Formula; Symmetry; Functional; Remark; Formation energy [eV per atom]
LaP2Rh2; I4/mmm, No. 139; hybrid DFT (HSE06); -; -1.27
ClCsHORb; P1, No. 1; DFT-LDA; doubtful: it includes the strain energy of another functional's geometry; -1.72
Ba4Hg; I4/m, No. 87; AM05; doubtful: it includes the strain energy of another functional's geometry; -0.22
In2Sc3P2N3; C2/m; PET-OMAD-S (machine-learned potential); -; -0.84
Ag2H6IrNa; Fm-3m, No. 225; r2SCAN+D3(BJ); -; 0.00
ZnHfSiO5; C2/c; DFT-LDA; -; -3.00
Al3Ir2PdZr3; P-62m, No. 189; hybrid DFT (HSE06); -; -1.05
HfMgO6Sc2; R3, No. 146; RPA@r2SCAN; doubtful: it includes the strain energy of another functional's geometry; -3.63
LiMgAgTe2; I-4m2; PBEsol+SOC; doubtful: it includes the strain energy of another functional's geometry; -0.49
YLa2Ga3; P4/mmm; DFT (r2SCAN); -; -0.65
CuScSn; P6_3mc, No. 186; PET-OMAD-S (machine-learned potential); -; -0.60
Al2GeZr; I4/mmm, No. 139; DFT (r2SCAN); -; -0.48
Zn4Cu2Ga; I4/mmm; DFT (r2SCAN); -; 0.04
Cu2In2S2Se3Zn; Cm, No. 8; SevenNet-0 (machine-learned potential); -; -0.51
Sr2ZnGe3; Cm; hybrid DFT (HSE06); doubtful: it includes the strain energy of another functional's geometry; -0.41
NbNi4; I4/m, No. 87; PET-OMat-S (machine-learned potential); -; -0.20
AgMg3Zn2; Amm2, No. 38; vdW-DF3-opt2; -; -0.10
Hg5S2Se3; I-4m2, No. 119; DFT (PBEsol); -; -0.20
KNa3Se2; P-4m2, No. 115; DFT (PBEsol); -; -1.02
Bi2Ga3InP2; Pm, No. 6; AM05; doubtful: it includes the strain energy of another functional's geometry; -0.03
CdKNaS4Sn; I-4, No. 82; MS0; -; -0.93
Ba2C2Te; C2/m, No. 12; MACE-MPA-0 (machine-learned potential); doubtful: it relaxed to a cell whose proportions differ from the given one's by over 8%; -0.70
Au2AgSn; P4/mmm; MACE-MPA-0 (machine-learned potential); -; -0.07
AgSn2; R-3m, No. 166; MS2; doubtful: it includes the strain energy of another functional's geometry; 0.00
Cd5S4Se; Imm2, No. 44; r2SCAN+rVV10; doubtful: it includes the strain energy of another functional's geometry; -0.81
LiNOSi; Pmmn, No. 59; DFT-LDA; doubtful: it includes the strain energy of another functional's geometry; -2.03
Hg2SeTe; P3m1, No. 156; DFT (PBEsol); -; -0.16
GaRuZn2; P6_3/mmc, No. 194; BLYP; doubtful: it includes the strain energy of another functional's geometry; -0.05
Al3Au2HfPtTi2; Amm2, No. 38; SevenNet-0 (machine-learned potential); -; -0.70
In2GaAlP4; Cm; DFT-LDA; doubtful: it includes the strain energy of another functional's geometry; -0.32
AsCsHK; P3m1, No. 156; RPA@r2SCAN; -; -0.40
BCo2GeLu; I4mm, No. 107; DFT (r2SCAN); -; -0.50